calcium ruthenium oxide CaRu2O6 (P-31m) | DFT (r2SCAN) | magnetic transition temperature (MFA) 618 K | bandwidth of the spin-wave dispersion 117 meV | speed of the fastest magnons 43 km s⁻¹
cerium tantalum vanadium oxide CeTa2VO8 (C2/m) | hybrid DFT (HSE06) | largest sphere-integrated V moment magnitude 1.54 μB | largest sphere-integrated Ce moment magnitude 0.93 μB
IrPd3 (I4/mmm), 193Ir Mössbauer spectrum | DFT (r2SCAN) | electric quadrupole splitting at the iridium nucleus 0.91 mm/s | V_zz(Ir) 5.88 ×10²¹ V/m² | Ir-site field-gradient asymmetry parameter 0.00
intermetallic Co14Al (P4_2/mnm) | r²SCAN + spin-orbit coupling | orbital contribution to the Al magnetic moment with spins oriented along the c axis -0.003 μB
intermetallic K2Hg2Bi (Immm) | r²SCAN+rVV10 | V_zz(Hg) 38.7 ×10²¹ V/m² | Hg-site field-gradient asymmetry parameter 0.20
iron aluminum silicide Fe2Al3Si (Fd-3m), neutral v_Si center, Si-rich | DFT (r2SCAN) | energy of formation 1.57 eV
MgGeP2(001) on top of ZnSnP2(100) | r²SCAN+rVV10 with dielectric-dependent hybrid r²SCAN band edges (remark: not checked against measurements) | electron barrier from ZnSnP2 into MgGeP2 0.10 eV
mercury protactinium chloride Hg2PaCl5 (I4/mmm) | r²SCAN+rVV10 | luminous transmittance of a 10 nm thick film 89 %
Ag2Mo2O7 (P-1), interstitial Ag, in equilibrium with the phases into which the crystal would decompose | r²SCAN with HSE06 band edges (remark: further charges may be stable) | ΔH_f (E_F = E_VBM + E_g/2) 0.70 eV
intermetallic Fe2PtAu (P4/mmm), gold-197 Mössbauer spectra | DFT (r2SCAN) | electric quadrupole splitting at the gold nucleus 0.09 mm/s | V_zz(Au) 0.85 ×10²¹ V/m² | Au-site field-gradient asymmetry parameter 0.00
gold chromium iodide AuCrI4 (C2/c) | r²SCAN+U+rVV10 | V_zz(Au) -38.6 ×10²¹ V/m² | Au-site field-gradient asymmetry parameter 0.05 | magnitude of C_Q(Au) 510 MHz | highest Au NQR frequency 255 MHz
La5RhSb2 (Pnma) | r²SCAN+rVV10 | V_zz(Rh) -6.15 ×10²¹ V/m² | Rh-site field-gradient asymmetry parameter 0.45 | V_zz(Sb) -5.80 ×10²¹ V/m² | Sb-site field-gradient asymmetry parameter 0.24 | magnitude of C_Q(Sb) 76.1 MHz | highest Sb NQR frequency 22.6 MHz
Sr5Pt2Sn (I4/mcm) | DFT (r2SCAN) | V_zz(Pt) -18.5 ×10²¹ V/m² | Pt-site field-gradient asymmetry parameter 0.00
Y2Zr8O19 (P-4m2), holes | r²SCAN + spin-orbit coupling (remark: The holes are so heavy that they may hop rather than move in bands, which the calculation assumes) | thermoelectric power at 600 K and a carrier density of 1e+18 cm⁻³ 744 μV/K | thermoelectric power at 600 K and a carrier density of 1e+19 cm⁻³ 546 μV/K | thermoelectric power at 600 K and a carrier density of 1e+20 cm⁻³ 347 μV/K | thermoelectric power at 600 K and a carrier density of 1e+21 cm⁻³ 151 μV/K
ruthenium aluminum boride Ru4Al3B2 (P4/mmm) | DFT (r2SCAN) | lowest bare plasma energy over all polarisations 2.83 eV
chromium iron boride Cr2FeB2 (P4/mbm) | r²SCAN + spin-orbit coupling | orbital contribution to the Fe magnetic moment with spins oriented along the c axis 0.040 μB | orbital contribution to the Fe magnetic moment with spins oriented along the a axis 0.039 μB